Calculated properties

When antimony on the sulfur site (SbS) (site 4 of 4) in orthorhombic Mo3WS8 in Pmm2, No. 25 (site fraction 1/16) is calculated with rev-vdW-DF2 (remark: doubtful: the moment doesn't fit the electron count, so bands are partly filled on this k-mesh), the calculated widest gap in the density of states around E_F is 0.748 eV and the calculated electronic gap between occupied and empty levels is 0.000 eV.

We ran PBEsol on neutral interstitial carbon (C_i) in trigonal CuAl2 in P-3m1, No. 164 (27-atom host supercell, Cu-rich regime) (remark: doubtful) and found that its formation energy E_f is 1.6 eV.

When bulk AlAs (zincblende, F-43m) is measured, the band gap is 2.15 eV (300 K, indirect, excitonic gap, photoluminescence). We ran PW91 on a (110)-oriented surface of AlAs (thickness t = 10.1 Å) and found that its calculated band gap is 0.9 eV.

When Ca2Au2Pb in P4/mbm is calculated with PBE+D3(BJ), the N(E) within ~0.2 eV of E_F is 0.392 states/eV per atom.